Calculated properties

crystal & case & theory & remark & result \\
\hline
isolated Cl⁰–Hf⁰ atom pair & lowest state found, E(AB) − E(A) − E(B) & scalar-relativistic ωB97M-V & not checked against measurements & interaction energy at a separation of 0.7 Å 535.0 eV; interaction energy at a separation of 0.8 Å 329.4 eV; interaction energy at a separation of 0.9 Å 205.6 eV \\
an isolated pair of neutral As and Kr atoms & lowest electronic state found, relative to the separate atoms & scalar-relativistic ωB97M-V & not checked against measurements & interaction energy at a separation of 0.7 Å 602.1 eV; interaction energy at a separation of 0.8 Å 358.2 eV; interaction energy at a separation of 0.9 Å 226.6 eV; interaction energy at a separation of 1 Å 149.6 eV; interaction energy at a separation of 1.1 Å 100.9 eV; interaction energy at a separation of 1.2 Å 68.56 eV \\
isolated Fe⁰–Kr⁰ atom pair & lowest state found, E(AB) − E(A) − E(B) & scalar-relativistic MP2 & not checked against measurements & interaction energy at a separation of 0.8 Å 300.1 eV; interaction energy at a separation of 0.9 Å 177.9 eV; interaction energy at a separation of 1 Å 109.9 eV; interaction energy at a separation of 1.1 Å 70.69 eV; interaction energy at a separation of 1.2 Å 45.67 eV; interaction energy at a separation of 1.3 Å 29.76 eV \\
isolated Zn⁰–Hf⁰ atom pair & lowest state found, E(AB) − E(A) − E(B) & scalar-relativistic CCSD(T) & not checked against measurements & interaction energy at a separation of 0.9 Å 251.9 eV \\